formula	symmetry	system	functional	remark	surface energy σ [J m-2]
NiAu2	C2/m	(001) surface, 20.1 Å film	DFT (LDA)	doubtful: it includes the strain energy of another functional's geometry	1.83
In2Ga3P2Sb3	Cm	(010) surface, 8.5 Å film	r2SCAN+D3(BJ)-ATM	-	0.63
(100) barite-type potassium fluoborate surface	-	13.0 Å thin film	DFT (LDA)	doubtful: it includes the strain energy of another functional's geometry	0.30
(010) monoclinic Ge₂Ni₂Pd surface	#6	9.2 Å thin film	BLYP	doubtful: it includes the strain energy of another functional's geometry	0.81
(112̄0) rhombohedral CrN₂W surface	#160	4.3 Å thin film	DFT-PBEsol	not the ground state	2.27
Pb5S2SeTe2	Imm2	(010) surface, 9.3 Å film	SevenNet-0 (machine-learned potential)	-	0.14
(101) tetragonal Mn₃TaTi₂ surface	#123	11.3 Å thin film	DFT-PBEsol	doubtful	3.21
cotunnite (lead dichloride)	-	(110) facet, 3.6 Å thin film	DFT (LDA)	doubtful: it includes the strain energy of another functional's geometry	0.33
(112̄0) rhombohedral AuBiMg₂Pd₄ surface	#166	9.1 Å thin film	r2SCAN+SOC	doubtful: it includes the strain energy of another functional's geometry	0.90
NaICl2	P63/mmc	(10-10) surface, 15.2 Å film	PET-MAD-S 1.6 (machine-learned potential)	-	0.09
(0001) hexagonal Sc₃Zr surface	#194	5.1 Å thin film	DFT-PBEsol	-	1.34
Pt4NiGa	Cmmm	(100) surface, 7.8 Å film	PET-OMat-S (machine-learned potential)	-	1.79
(100) orthorhombic AuBa₂Se surface	#63	11.3 Å thin film	HISS	doubtful: it includes the strain energy of another functional's geometry	0.58
BaIr2Sn2	P4/nmm	(100) surface, 4.5 Å film	DFT-PBEsol	-	0.84
(110) tetragonal zirconium orthogermanate surface	#141	11.9 Å thin film	rigid-ion Morse (force field)	-	1.93
Fe2CoAl	F-43m	(110) surface, 6.0 Å film	DFT-PBEsol	-	2.57
(100) tetragonal indium(III) arsenate surface	#141	10.3 Å thin film	GAM	doubtful: it includes the strain energy of another functional's geometry	0.36
Ru2Ni2Cu	I4/mmm	(110) surface, 7.4 Å film	DFT-HSE06	doubtful: it includes the strain energy of another functional's geometry	2.51
Hf2Au3	I4/mmm	(110) surface, 4.9 Å film	DFT-PBEsol	-	1.48
(010) orthorhombic BaGaIn₂ surface	#38	5.0 Å thin film	r2SCAN+SOC	doubtful: it includes the strain energy of another functional's geometry	0.54
Ta4C2N	R-3m	(11-20) surface, 7.8 Å film	DFT-r2SCAN	-	3.26
TlCl	Fm-3m	(001) surface, 12.7 Å film	TM	-	0.08
(100) orthorhombic CPRu₂Y surface	#63	5.6 Å thin film	SevenNet-l3i5 (machine-learned potential)	-	1.57
(112̄0) rhombohedral InS₂Sc surface	#166	3.7 Å thin film	DFT-HSE06	-	0.40
AgAl	P4/mmm	(100) surface, 4.3 Å film	r2SCAN+SOC	doubtful: it includes the strain energy of another functional's geometry	1.03
(110) orthorhombic Al₂LaPt₃ surface	#63	19.0 Å thin film	DFT-PBEsol	-	1.64
(100) orthorhombic Pb₄S₃Se surface	#59	4.2 Å thin film	WC	doubtful: it includes the strain energy of another functional's geometry	0.33
(110) tetragonal FePd₃Ti₄ surface	#123	10.0 Å thin film	DFT-r2SCAN	-	1.95
(100) tetragonal CoPtZr₄ surface	#97	13.0 Å thin film	DFT-PBEsol	-	2.01
(001) monoclinic Au₂Sn₂Sr₃ surface	#12	7.6 Å thin film	PET-OMat-S (machine-learned potential)	-	0.59
PdAgO2	P2/m	(001) surface, 19.6 Å film	DFT-r2SCAN	-	1.05
Sc2Ag2SnS6	C2/m	(010) surface, 5.6 Å film	DFT-r2SCAN	-	0.92